Computed values

formula & space group & case & method & atomic volume [Å3/atom] \\
\hline
ordered PbHf$_{0.5}$Zr$_{0.5}$O$_{3}$ & P4/mmm & at 2 GPa & MACE-MPA-0+D3(BJ) (machine-learned potential) & 14.2 \\